Simulation summary

In2AuPd8(001) slab in Immm, #71, 12.0 Å film by DFT-HSE06 -> DOS near EF (about ±0.2 eV) 0.333 states/eV per atom
SnTi4N2O(11-20) slab in P-6m2, #187, 6.1 Å film by DFT-PBEsol -> calculated VBM–CBM gap 0.00 eV
AuBa2O2Cl in R-3m, #166 by SevenNet-0 (machine-learned potential) -> Hill-averaged shear modulus GH 12.03 GPa, polycrystalline Young's modulus (Hill) 33.10 GPa, stiffness matrix element C11 75.60 GPa, stiffness matrix element C12 38.52 GPa, stiffness matrix element C13 28.73 GPa, stiffness matrix element C33 61.50 GPa
ZnAuMgBa in R3m, #160 by DFT-r2SCAN -> DOS near EF (about ±0.2 eV) 0.499 states/eV per atom, Fermi velocity averaged over the Fermi surface 6.171 10⁵ m/s
Bi2Ba4S in C2/m, #12 by DFT-HSE06 -> calculated smallest direct gap 0.815 eV, hole conductivity effective mass (directional harmonic mean) 0.282 m_e
PdRh(10-10) slab in P-3m1, #164, 9.4 Å film by DFT-r2SCAN -> surface energy per unit area 1.81 J m⁻²
Au5Ag6Cu in Immm, (001) surface, 18.1 Å film by DFT-r2SCAN -> work function φ 4.61 eV
Co3FeSi4 in R3, #146, As substituting for Si (next to 6 Co, 1 Fe and 6 Si), 1 in 16 by DFT-PBEsol -> ΔE_sub 1.34 eV
Al4V5 in I4/mmm, #139, Ti substituting for vanadium (next to 6 Al and 6 V), 1 in 15 by vdW-DF3-opt1 -> DOS near EF (about ±0.4 eV) 0.736 states/eV per atom
δ-Pd2Al3 in P-3m1, Ti substituting for Pd, 1 in 18 by PBEsol+DMFT -> largest screened d-shell local moment in the paramagnetic phase 0.500 μB, largest instantaneous d-electron local moment 1.759 μB
AlIr2NbCa(100) slab in I-4m2, #119, 4.1 Å film by SG4 -> DOS near EF (about ±0.2 eV) 0.837 states/eV per atom
K2NiF4-type dicalcium silicate, Mg substituting for Ca, 1 in 10 by DFT-r2SCAN -> ΔE_sub 1.99 eV
Be2LiNaP2 in P-3m1, #164, Al substituting for Be, 1 in 8 by DFT-HSE06 -> calculated width of the largest electronic gap close to EF 1.985 eV, calculated HOMO-LUMO energy gap ΔEHL 0.000 eV
Al3Ga3In2Sb8 in P1, #1, Sn substituting for Sb (site 6 of 8), 1 in 16 by r2SCAN+D3(BJ) (remark: doubtful: it includes the strain energy of another functional's geometry) -> ΔE_sub 0.75 eV
OsTlO3 in R-3, (11-20) surface, 5.4 Å film by DFT-PBEsol -> surface energy per unit area 0.53 J m⁻²
Mg2SrP2(11-20) slab in P-3m1, #164, 12.8 Å film by DFT-PBEsol -> electron affinity 2.72 eV
Ca2LaN2 in R-3m by DFT-PBEsol -> formation energy -1.03 eV atom⁻¹
Fe2Ni3Al3 in Amm2 by DFT-r2SCAN (remark: doubtful) -> formation energy -0.44 eV atom⁻¹
Sc4Sb3Se in Pmm2, #25 by DFT-r2SCAN -> DOS near EF (about ±0.4 eV) 0.376 states/eV per atom
SnZrS2Te2 in P3m1, #156, Sb substituting for Sn (next to 6 Te), 1 in 8 by r2SCAN+rVV10 -> ΔE_sub 0.43 eV
GaPdMg in P-62m, #189 by DFT-r2SCAN -> cell volume per atom 16.2 Å^3/atom
Hf2Ge in I4/mcm, #140, vanadium substituting for Ge, 1 in 8 by DFT-r2SCAN -> ΔE_sub 3.34 eV
ScY3C2Se2(11-20) slab in P3m1, #156, 9.1 Å film by DFT-PBEsol -> ionization potential 3.67 eV
iron vanadate-IV by PET-OMat-S (machine-learned potential) (remark: not the ground state) -> Hill-averaged shear modulus GH 55.03 GPa, polycrystalline Young's modulus (Hill) 150.5 GPa, νH 0.367, isotropic aggregate VP 7.565 km s⁻¹, S-wave velocity of the polycrystalline material 3.462 km s⁻¹, ΘD (elastic) 534.0 K
Au2YMg2 in I4/mmm, #139, Ga substituting for Au, 1 in 10 by r2SCAN+SOC (remark: doubtful: it includes the strain energy of another functional's geometry) -> ΔE_sub 0.61 eV
CuMgAs, slab model of the (11-20) surface, about 8 Å thick (on the ordered crystal's own axes) by HSEsol+SOC -> calculated smallest direct gap 0.661 eV
Rb2RuCl4Br2 in I4/mmm by DFT-HSE06 (remark: doubtful: the run may have ended in a false, metastable or unconverged electronic or spin state) -> calculated VBM–CBM gap 0.00 eV
CuV9(010) slab in Cmmm, #65, 7.9 Å film by DFT-HSE06 -> calculated VBM–CBM gap 0.00 eV
GeSSe in Pmm2, #25, 2D sheet, 2 layers by HISS (remark: doubtful) -> ionization potential 5.08 eV
Sb6S2Se3Te4 in P1, neutral Se vacancy (site 2 of 3), 30-atom cell, from the pure elements by PBEsol+D3(BJ) (remark: doubtful: it includes the strain energy of another functional's geometry) -> defect formation enthalpy ΔHf 1.64 eV
SnIrRuMg(110) slab in F-43m, #216, 6.7 Å film by DFT-r2SCAN -> calculated VBM–CBM gap 0.00 eV
zinc telluride (ZnTe) in Pmmn, #59 by DFT-HSE06 (remark: doubtful: it includes the strain energy of another functional's geometry) -> formation energy -0.52 eV atom⁻¹ [experimental value: ZnTe (F-43m): formation enthalpy -119.3 kJ/mol (298 K)]